First-principles data

According to PBEsol, hexagonal gold copper iron oxide AuCuFe2O4 (P-6m2) (+1.2% biaxial strain parallel to (0001)) (remark: doubtful: it relaxed to a cell whose proportions differ from the given one's by over 8%) has an electronic DOS in a window of about ±0.2 eV centered on the Fermi energy of 0.897 states/eV per atom, a degree of spin polarisation around E_F of -93.33 %, a maximum spin magnetic moment on a single atom of 0.991 μB, an energy difference ΔE with respect to the unstrained lattice of 2.110 meV/atom and a mean in-plane stress σ_∥ (positive = tensile) of 2.767 GPa.

At the r²SCAN+D3(BJ) level, rhombohedral platinum sesquisulfide (Pt2S3) (R-3m) (under 3 GPa) shows an electronic DOS in a window of about ±0.2 eV centered on the Fermi energy of 0.219 states/eV per atom.